First-principles data

Q: What does r²SCAN give for zinc-blende GaAs (F-43m) (at 1.5 GPa)?
A: The computed minimum direct band gap is 1.096 eV.
When GaAs (F-43m) at ambient pressure is measured, the band gap is 1.5 eV (300 K).

Q: What does GW (G₀W₀@PBEsol) give for ordered In0.5Al0.5N (P3m1) (-3.6% biaxial strain in the (10-10) plane)?
A: The computed minimum direct band gap is 2.038 eV.
In experiments on In0.5Al0.5N (alloy, wurtzite, P63mc), the optical gap is 2.56 eV (film, sputtered on sapphire, degenerate n-type 10^20-10^21 cm-3, Burstein-Moss shifted).

Q: What does HSE06 give for Al2BAs3 (I-4m2) (-0.5% biaxial strain in the (110) plane)?
A: The computed minimum direct band gap is 1.571 eV.

Q: What does GW (G₀W₀@LDA) give for rock salt CaS?
A: The computed minimum direct band gap is 5.002 eV.
Experiment gives CaS (Fm-3m) a smallest direct gap of 5.34 eV (NaCl type, single crystal, 2 K, direct gap at X point).